{"compound": "(101) surface of α-cristobalite SiO2 with a single-silanol density of 4.9 nm⁻²", "system": "C atom (in C4H10AlO4; bonded to 3 H and Al) of the adsorbed product of the step O-AlMe(OiPr)* + O3 → O-AlMe(OCMe2-OOOH)* (earlier: AlMe2(OiPr) monomer binds at O-H and loses Me as CH4), surface coverage 0.61 nm⁻²", "method": "r2SCAN+rVV10", "remark": "the product may have lower forms", "min. C-H bond distance [Å]": 1.09, "length of the longest carbon–hydrogen bond [Å]": 1.10, "C–Al bond length [Å]": 1.94, "height z (z = 0 at the top heavy atom of the adsorbate-free surface) [Å]": 2.3}